- α-aluminum(III) oxide, Se_O, charge 0, atom: Al with 5 O at 1.77 to 2.12 Å and 1 Se at 2.15 Å, 2.2 Å from the defect: PBEsol ΔSCF on r2SCAN geometries (remark: such values missed their lab check, which had only other elements) core-level Al 2p binding-energy shift (relative to the perfect crystal) -0.50 eV